Calculated properties

Task: estimate the LDA result for C2P3Zr5 [R-3m].
Answer: density of states within about 0.2 eV of the Fermi energy 0.262 states/eV per atom

Q: What does r2SCAN give for GaNa2 [I4/mcm]?
A: The density of states within about 0.2 eV of the Fermi energy is 0.373 states/eV per atom.

Task: estimate the PBE+D3(BJ) result for ReS4Zr [P-6m2] (at the lattice parameters of MoReS4).
Answer: density of states within about 0.2 eV of the Fermi energy 0.827 states/eV per atom

Task: estimate the PBEsol result for NbO4V [Cmmm] (+3% isotropic strain within the (010) plane).
Answer: density of states within about 0.2 eV of the Fermi energy 0.607 states/eV per atom, degree of spin polarisation around E_F 86.49 %, maximum spin magnetic moment on a single atom 1.286 μ_B, strain-induced change in total energy 30.67 meV per atom and average in-plane stress (σ_xx + σ_yy)/2 (tensile > 0) 14.55 GPa

Q: What does r2SCAN give for TiSi [Cmmm]?
A: The density of states within about 0.2 eV of the Fermi energy is 0.510 states/eV per atom.

Task: estimate the r2SCAN result for TiW [Cmmm] (+3% isotropic strain within the (010) plane).
Answer: density of states within about 0.2 eV of the Fermi energy 1.412 states/eV per atom, mean Fermi velocity ⟨v_F⟩ 3.892 10⁵ m/s, strain-induced change in total energy 23.75 meV per atom and average in-plane stress (σ_xx + σ_yy)/2 (tensile > 0) 7.537 GPa

Q: What does TPSS give for dinickel germanide [P63/mmc]?
A: The density of states within about 0.2 eV of the Fermi energy is 0.626 states/eV per atom.

Q: What does PBEsol give for C2SiTa [R3m]?
A: The density of states within about 0.2 eV of the Fermi energy is 0.390 states/eV per atom and the mean Fermi velocity ⟨v_F⟩ is 3.679 10⁵ m/s.

Task: estimate the rSCAN result for CMoSi [I4mm] (+1% isotropic strain within the (001) plane).
Answer: density of states within about 0.2 eV of the Fermi energy 0.682 states/eV per atom and mean Fermi velocity ⟨v_F⟩ 4.405 10⁵ m/s

Task: estimate the rSCAN result for GeCSi6 [Cm] (-1.2% biaxial strain in the (100) plane).
Answer: density of states within about 0.2 eV of the Fermi energy 0.077 states/eV per atom

Task: estimate the rev-vdW-DF2 result for Ge2MgSe5Sn [P3m1] (remark: doubtful).
Answer: density of states within about 0.2 eV of the Fermi energy 0.215 states/eV per atom

Q: What does r2SCAN give for MgCu2-type BaPt2?
A: The density of states within about 0.2 eV of the Fermi energy is 0.466 states/eV per atom, the VRH shear modulus G is 41.02 GPa, the E_VRH is 109.8 GPa, the C11 is 160.3 GPa, the C12 is 89.09 GPa and the C44 is 45.07 GPa.